Computed values

When an O atom (bonded to 2 Ga and 1 Zn; 3.86 Å from the defect) at an O vacancy holding two H (charge 0; as two H on metals; the missing O was bonded to 3 Ga; nearest metals Ga at 1.8 Å, Ga at 2.1 Å, Ga at 2.2 Å, Ga at 3.1 Å and Zn at 3.4 Å) in amorphous Ga-Zn-O with Ga:Zn = 5:1 is calculated with LAK on r²SCAN geometries (remark: such values missed their lab check; a learned potential made the glass), the ¹⁷O quadrupolar coupling constant C_Q is 5.50 MHz.

We ran LAK on r²SCAN geometries on an O atom (bonded to 2 In and 2 Zn; 3.02 Å from the defect) at an O vacancy (charge +2; the missing O was bonded to 1 In and 3 Zn; nearest metals Zn at 2.5 Å, In at 2.8 Å, Zn at 2.9 Å, Zn at 3.0 Å and Zn at 3.1 Å) in amorphous In-Zn-O with In:Zn = 1:2 (remark: such values missed their lab check; a learned potential made the glass) and found that its ¹⁷O quadrupolar coupling constant C_Q is 2.32 MHz.

When an O atom (bonded to 1 In, 1 Ga and 1 Zn; 3.49 Å from the defect) at an O vacancy holding two H (charge 0; as two H on metals; the missing O was bonded to 1 In and 2 Ga; nearest metals Ga at 2.0 Å, In at 2.1 Å, Ga at 2.5 Å, In at 3.0 Å and Ga at 3.4 Å) in amorphous In-Ga-Zn oxide (In:Ga:Zn = 2:3:1) is calculated with LAK on r²SCAN geometries (remark: such values missed their lab check; a learned potential made the glass), the ¹⁷O quadrupolar coupling constant C_Q is 4.06 MHz.

We ran r²SCAN with semicore states on an O atom (bonded to 3 Ga at 1.83 to 2.07 Å) in glassy Ga$_{2}$O$_{3}$ (defect-free, quenched sample 7) (remark: such values missed their lab check; a learned potential made the glass) and found that its ¹⁷O quadrupolar coupling constant C_Q is 5.35 MHz.

When an O atom (bonded to 4 In; 2.70 Å from the defect) at an O vacancy (charge 0; the missing O was bonded to 4 In; nearest metals In at 1.9 Å, In at 2.0 Å, In at 2.4 Å, In at 2.5 Å and In at 3.6 Å) in glassy In$_{2}$O$_{3}$ is calculated with HSE06 on r²SCAN geometries (remark: such values missed their lab check; a learned potential made the glass; it may ionize in a larger cell), the ¹⁷O quadrupolar coupling constant C_Q is -2.20 MHz.

We ran LAK on r²SCAN geometries on an O atom (bonded to 2 In and 1 Ga; 1.63 Å from the defect) at interstitial H (charge +1; as a hydroxyl; nearest metals In at 2.5 Å, In at 2.6 Å, Ga at 2.6 Å, Zn at 2.7 Å and In at 2.7 Å) in amorphous phase of In-Ga-Zn-O with 2:1:3 cation stoichiometry (remark: such values missed their lab check; a learned potential made the glass) and found that its ¹⁷O quadrupolar coupling constant C_Q is -4.17 MHz.

When an O atom (bonded to 4 Zn; 3.05 Å from the defect) at interstitial H (charge -1; as a hydroxyl; nearest metals Zn at 2.5 Å, Zn at 2.6 Å, Zn at 2.6 Å, Zn at 2.7 Å and In at 2.7 Å) in amorphous In-Zn-O with In:Zn = 1:5 is calculated with LAK on r²SCAN geometries (remark: such values missed their lab check; a learned potential made the glass; it may ionize in a larger cell; metals trap two of the electrons, and in HSE06 such forms are almost never as stable as charge +1; includes a lasting rearrangement of the glass), the ¹⁷O quadrupolar coupling constant C_Q is 1.36 MHz.

When an O atom (bonded to 1 In, 1 Ga and 2 Zn; 3.12 Å from the defect) at interstitial H (charge -1; as H on metal; nearest metals In at 2.0 Å, In at 2.0 Å, Zn at 2.6 Å, Zn at 3.0 Å and Ga at 3.2 Å) in amorphous In-Ga-Zn oxide (In:Ga:Zn = 5:1:3) is calculated with HSE06 on r²SCAN geometries (remark: such values missed their lab check; a learned potential made the glass; usually not the lowest form at this charge), the ¹⁷O quadrupolar coupling constant C_Q is -2.56 MHz.

When an O atom (bonded to 1 Ga and 3 Zn; to 1 Ga and 2 Zn without the defect; 2.63 Å from the defect) at interstitial H (charge -1; as H on metal; nearest metals Zn at 1.6 Å, Zn at 1.7 Å, Ga at 3.0 Å, Ga at 3.1 Å and Zn at 3.6 Å) in amorphous phase of In-Ga-Zn-O with 1:1:4 cation stoichiometry is calculated with DFT-r2SCAN (remark: such values missed their lab check; a learned potential made the glass; usually not the lowest form at this charge), the ¹⁷O quadrupolar coupling constant C_Q is -2.59 MHz and the EFG asymmetry parameter η is 0.80.

When an O atom (bonded to 2 In and 2 Ga at 1.89 to 2.34 Å) in amorphous phase of In-Ga-Zn-O with 1:2:1 cation stoichiometry (defect-free, quenched sample 6) is calculated with LAK on r²SCAN geometries (remark: such values missed their lab check; a learned potential made the glass), the ¹⁷O quadrupolar coupling constant C_Q is -2.60 MHz.

When an O atom (of a hydroxyl; neighbours In at 2.22 Å (which has 6 O), In at 2.25 Å (6 O), In at 2.37 Å (6 O); H at 0.983 Å; 0.98 Å from the defect) at interstitial H (charge +1; as a hydroxyl; nearest metals In at 2.7 Å, In at 2.8 Å, Zn at 2.8 Å, In at 2.9 Å and In at 3.1 Å) in amorphous In-Zn oxide (In:Zn = 2:1) is calculated with LAK on r²SCAN geometries (remark: such values missed their lab check; a learned potential made the glass), the ¹⁷O quadrupolar coupling constant C_Q is -6.01 MHz and the EFG asymmetry parameter η is 0.49.

When an O atom (bonded to 2 In and 1 Ga; 2.75 Å from the defect) at an O vacancy with one H 2.3 Å away (charge -1; as H on metal; the missing O was bonded to 1 In, 1 Ga and 1 Zn; the metals nearest to the vacant site are Ga at 1.6 Å, In at 1.8 Å, Zn at 2.6 Å, Zn at 2.9 Å and Ga at 3.4 Å) in amorphous phase of In-Ga-Zn-O with 2:1:1 cation stoichiometry is calculated with DFT-r2SCAN (remark: such values missed their lab check; a learned potential made the glass; metals trap two of the electrons, and in HSE06 such forms are almost never as stable as charge +1), the ¹⁷O quadrupolar coupling constant C_Q is 5.39 MHz and the EFG asymmetry parameter η is 0.39.

When an O atom (bonded to 4 In; 3.07 Å from the defect) at an O vacancy holding one H (charge -1; as H on metal; the missing O was bonded to 2 In and 1 Ga; nearest metals In at 1.6 Å, Ga at 1.8 Å, In at 2.2 Å, In at 3.5 Å and In at 3.5 Å) in amorphous In-Ga-O with In:Ga = 2:1 is calculated with HSE06 on r²SCAN geometries (remark: such values missed their lab check; a learned potential made the glass; it may ionize in a larger cell; metals trap two of the electrons, and in HSE06 such forms are almost never as stable as charge +1), the ¹⁷O quadrupolar coupling constant C_Q is 2.92 MHz.

We ran r²SCAN with semicore states on an O atom (bonded to 1 In and 2 Ga at 1.85 to 2.15 Å) in amorphous In-Ga-O with In:Ga = 1:2 (defect-free, quenched sample 5) (remark: such values missed their lab check; a learned potential made the glass) and found that its ¹⁷O quadrupolar coupling constant C_Q is 5.59 MHz.

We ran r²SCAN with semicore states on an O atom (bonded to 2 Ga and 2 Zn at 1.85 to 2.23 Å) in amorphous Ga-Zn-O with Ga:Zn = 2:1 (defect-free, quenched sample 3) (remark: such values missed their lab check; a learned potential made the glass) and found that its ¹⁷O quadrupolar coupling constant C_Q is -3.98 MHz.

When an O atom (bonded to 3 In and 1 Zn; 2.63 Å from the defect) at an O vacancy holding two H (charge 0; as two H on metals; the missing O was bonded to 3 In and 1 Zn; nearest metals In at 2.1 Å, In at 2.1 Å, Zn at 2.3 Å, In at 2.5 Å and Zn at 2.9 Å) in amorphous phase of In-Ga-Zn-O with 3:1:1 cation stoichiometry is calculated with HSE06 on r²SCAN geometries (remark: such values missed their lab check; a learned potential made the glass), the ¹⁷O quadrupolar coupling constant C_Q is 1.43 MHz.